GGA-PBEsol run on Li2GaPTe(110) surface (P4/mmm, No. 123), 10.1 Å slab (remark: doubtful) finished: density of states within about 0.2 eV of the Fermi energy = 0.270 states/eV per atom